adsorbate-free zinc-blende ZnS(110) surface, etch step *SH + *SH → *S + H2S(g) (H2S forming from SH and a neighbouring SH; once the site has reacted with 2 HF), 1.22 nm² supercell by r2SCAN+rVV10 (remark: the initial surface may have a lower form; the saddle covers only a later part of the step; the saddle may be that of another motion) → zero-point correction to the activation barrier (from the start of the path) -0.03 eV
Ga dangling bond (backed by two As and one O) with added O near the interface of Al2O3 on cation-terminated In0.5Ga0.5As(001), 0.4 Å below interface 1 on the In$_{0.5}$Ga$_{0.5}$As side, top Al$_2$O$_3$/cation-terminated In$_{0.5}$Ga$_{0.5}$As(001) interface by HSE06 (remark: one site in one model; a lower structure may be missing; the passivant also bonds to other atoms; includes a wider rearrangement of the stack; this method missed its lab check) → transition level above valence band of In0.5Ga0.5As (+1/-1) 0.44 eV
monoclinic zirconium dioxide [P2$_1$/c], Pb$_{\mathrm{Zr}}$ defect, spin magnetic moments of 1 and 0 μB in charge states +1 and 0, respectively by HSE06 (remark: the host also self-traps holes; such energies were too low in their lab check) → vertical photoionization energy (hole release from charge +1) 1.82 eV
B on Si's site near the interface of SiO2 on Si0.75Ge0.25(001) strained to Si, 3.5 Å deep in Si$_{0.75}$Ge$_{0.25}$, measured from interface 1 by TASK (remark: one site in one model; shallow levels aren't counted) → stable charge across the gap of Si0.75Ge0.25 -1 e
single Ir impurity in organosilicate low-k glass (SiCOH) with one methyl group for each three Si, total cell charge -1, mean over cells of the lowest-energy site by r2SCAN (remark: this method missed its lab check; the glass is a bond-switching model) → distance from Ir to its nearest atom 1.57 Å
zircon-type ZrSiO$_4$, Au$_{\mathrm{i}}$ defect by DD-RSH-CAM (remark: a lower state may be missing; the carriers may be the host's own; a further charge may be stable; a charge may not be stable; this method missed its lab check) → highest stable charge 4 e
amorphous In-Ga-Zn-O (In:Ga:Zn = 2:1:3), 11 O atoms (those within 4 Å of the defect) at interstitial H (charge -1; as H on metal; nearest metals In at 1.9 Å, In at 2.0 Å, In at 3.0 Å, Zn at 3.5 Å and Zn at 3.6 Å) by r2SCAN (remark: not checked against measurements; a learned potential made the glass; usually not the lowest form at this charge; includes a lasting rearrangement of the glass; without the cell's charged background, about 0.2 eV higher per unit of positive charge) → mean initial-state O 1s binding-energy shift (relative to the same atoms without the defect) -0.02 eV
alpha-quartz silicon dioxide, Ag$_{\mathrm{Si}}$ defect, spin magnetic moments of 0 and 1 μB in charge states -1 and -2, respectively by HISS (remark: a lower electronic state was found; such values missed their lab check) → relaxation energy (charge -1, from the geometry of charge -2) 1.41 eV, relaxation energy (charge -2, from the geometry of charge -1) 1.76 eV
bare tetragonal SrTiO3(001), SrO-ended, ordered monolayer of the phosphonic acid C6H7O3P (R-PO(OH)2 → RPO3H* + H*, R = phenyl, H* on a surface anion), 4.95 molecules per square nanometre, with 3 in the computational cell by rev-vdW-DF2 (remark: this kind of calculation missed its lab check) → monolayer thickness (from the uncoated surface's top atom to the molecules', not counting H) 7.3 Å
Mn substituting for Al at the Σ9 (221)[1-10] symmetric tilt grain boundary in CsCl-type RuAl, one solute atom per 0.80 nm² by RPBE (remark: not checked against measurements) → segregation energy from a substitutional site in bulk RuAl (negative if bound) (most stable site) 0.02 eV
CH$_3$OH* dissociation into CH$_3$* and OH* on O-precovered Ru(10$\bar{1}$5) (8.9 O/nm²), supercell area of 1.35 nm² by harmonic transition-state theory on rev-vdW-DF2 (remark: this method missed its lab check on clean surfaces' barriers; the search may have missed a lower arrangement of the layer) → log10 of the forward rate constant in s⁻¹ (200 °C) -4.8, log10 of the forward rate constant in s⁻¹ (300 °C) -1.6, log10 of the forward rate constant in s⁻¹ (400 °C) 0.6, log10 of the reaction probability per collision from the gas (300 °C, if the layer doesn't block it) -9.3
perfect-lattice fcc Cu, 0 K tensile loading normal to (771), laterally clamped and unsheared, slip excluded by the minimal cell, tension-positive convention by PBEsol → normal stress (at 36% strain) 23.0 GPa, normal stress (at 36.75% strain) 23.0 GPa, normal stress (at 37.5% strain) 23.0 GPa, normal stress (at 39% strain) 22.9 GPa, normal stress (at 42% strain) 22.8 GPa, normal stress (at 45% strain) 22.7 GPa
2H-MoTe$_2$ (space group P63/mmc) with S replacing 2.08% of the Te atoms (5.4×10²⁰ cm⁻³), layered bulk, neutral dopants in a periodic supercell, undoped r2SCAN+rVV10 lattice parameters, without SOC by LAK on r2SCAN+rVV10 geometries (remark: the same calculation in HSE06 missed its lab check) → calculated change in the band gap on doping (between the host-like band edges) -0.011 eV
In$_2$O$_3$ (amorphous), O atom (bonded to 4 In; 2.82 Å from the defect) at interstitial H (charge +1; as a hydroxyl; nearest metals In at 2.4 Å, In at 2.4 Å, In at 2.5 Å, In at 2.7 Å and In at 3.5 Å) by LAK on r2SCAN geometries (remark: such values missed their lab check; a learned potential made the glass; the structure isn't a minimum in HSE06) → quadrupole coupling C_Q of ¹⁷O -1.41 MHz
surface obtained from clean α-Al$_2$O$_3$(1$\bar{1}$02) by exchanging 1.6 O/nm² for 2 Cl apiece, 1.22 nm² supercell by r2SCAN+rVV10 (remark: a rebuilt layer, which a real surface needn't reach; from a provisional projection) → mean ICOHP of the intact back bonds to O before the modification (surface Al bonded to 1 Cl of the added atoms) -4.99 eV, mean ICOHP of the intact back bonds to O after the modification (surface Al bonded to 1 Cl of the added atoms) -4.86 eV
GaAs [F-43m], Mg on Ga's site at the As core of the Frank partial of vacancy type, Burgers vector 1/3⟨111⟩, line along ⟨110⟩, fault plane (111), lowest core structure found, one defect per 16.0 Å of line by r2SCAN (remark: this method missed its lab check in Si; includes the potential of a charged line, which depends on the cell) → binding energy to the dislocation (positive if they attract, charge -1) 0.88 eV